{"formula": "Ca2YIr4Ge4", "sg": "I-42m", "xc": "r2SCAN meta-GGA", "lowest plasma frequency of any direction [eV]": 2.29, "highest plasma frequency of any direction [eV]": 2.71, "plasma frequency along a [eV]": 2.71, "plasma frequency along b [eV]": 2.71, "plasma frequency along c [eV]": 2.29, "root-mean-square Fermi velocity [10⁵ m/s]": 4.23}
{"formula": "Sr9Bi3N2", "sg": "P-3m1", "xc": "r²SCAN+rVV10", "lowest plasma frequency of any direction [eV]": 1.92, "highest plasma frequency of any direction [eV]": 2.13, "plasma frequency along a [eV]": 2.13, "plasma frequency along b [eV]": 2.13, "plasma frequency along c [eV]": 1.92, "root-mean-square Fermi velocity [10⁵ m/s]": 4.78}
{"formula": "GaTi4N3", "sg": "P63/mmc", "xc": "r2SCAN meta-GGA", "lowest plasma frequency of any direction [eV]": 1.72, "highest plasma frequency of any direction [eV]": 1.82, "plasma frequency along a [eV]": 1.72, "plasma frequency along b [eV]": 1.72, "plasma frequency along c [eV]": 1.82, "root-mean-square Fermi velocity [10⁵ m/s]": 2.88}
{"formula": "Sc5As2Se4", "sg": "C2/m, monoclinic", "xc": "r²SCAN+rVV10", "lowest plasma frequency of any direction [eV]": 2.72, "highest plasma frequency of any direction [eV]": 3.24, "plasma frequency along a [eV]": 2.97, "plasma frequency along b [eV]": 2.80, "plasma frequency along c [eV]": 2.84, "root-mean-square Fermi velocity [10⁵ m/s]": 5.46}